When TlK2AsOS2 (Cm) is calculated with DFT-r2SCAN, the heat of formation is -1.06 eV atom⁻¹.
We ran DFT-r2SCAN on BaB2O3F2 (P321) and found that its heat of formation is -3.15 eV atom⁻¹.
We ran DFT-r2SCAN on FeMoP2 (P6_3/mmc) and found that its heat of formation is -0.54 eV atom⁻¹.
When FeSeS (P2_13) is calculated with DFT-r2SCAN, the heat of formation is -0.37 eV atom⁻¹.